## ZnCu2SiTe2S2 (Fmm2, no. 42)
r²SCAN results
remark: signs depend on the cell's orientation
piezoelectric stress coefficient e15: 0.07 C/m²
piezoelectric stress coefficient e24: 0.01 C/m²
piezoelectric stress coefficient e31: 0.13 C/m²
piezoelectric stress coefficient e32: 0.04 C/m²
piezoelectric stress coefficient e33: 0.19 C/m²